Sr2MgSe3 (No. 71) (on the lattice of Ca2MgSe3) was studied in PBEsol, where its onset of strong absorption (10 per μm) equals 2.810 eV, its reflectance at 589 nm equals 23.56 %, its refractive index at 589 nm equals 2.886, its extinction coefficient at 589 nm equals 0.000, its refractive index at 193 nm equals 2.443 and its extinction coefficient at 193 nm equals 1.984.

Within RS-DDH, SrZn2O3 (No. 71) (-4.5% biaxial strain in the (001) plane, other dimensions held) is found to have a theoretical smallest direct gap of 4.488 eV.